{"formula": "stepped H-covered Si(001)-(2×1) with SB steps of the nonrebonded type", "case": "reaction Si2H6(g) + H* → SiH3* + SiH4(g) (exchange with a surface group; the molecule's Si atom gives one of its own H atoms to the leaving group, and takes the surface's) at a surface Si atom at a step's edge, 4.73 nm² surface cell", "xc": "transition-state theory on rev-vdW-DF2//r²SCAN+rVV10", "remark": "not checked against measurements", "log10 of the rate constant in s⁻¹ from the adsorbed state at 800 °C": 4.5}
{"formula": "α-cristobalite SiO2(101) with single silanols (one OH per surface Si) at 4.9 per nm²", "case": "reaction O-H* + HfBr4 → O-HfBr3* + HBr (first ligand exchange), 1.63 nm² surface cell", "xc": "transition-state theory on r²SCAN+rVV10", "remark": "this method missed its lab check on barriers; a lower path may exist", "log10 of the rate constant in s⁻¹ from the adsorbed state at 400 °C": 8.0}
{"formula": "Si monolayer on Ge(001)-(2×1), bare except at the reaction site", "case": "reaction H* + H* → H2(g) (recombinative desorption) at neighbouring atoms of two dimers in one row (Si-H and Si-H), 2.56 nm² surface cell", "xc": "transition-state theory on RPBE//r²SCAN+rVV10", "remark": "r2SCAN+rVV10 missed its lab check on barriers; a bare dimer is flat rather than buckled in some state; a state with two lone dangling bonds may have a lower, spin-polarized form", "log10 of the rate coefficient for crossing the barrier, in s⁻¹, at 300 °C": -3.6, "log10 of the rate coefficient for crossing the barrier, in s⁻¹, at 400 °C": -1.0, "log10 of the rate coefficient for crossing the barrier, in s⁻¹, at 500 °C": 0.9}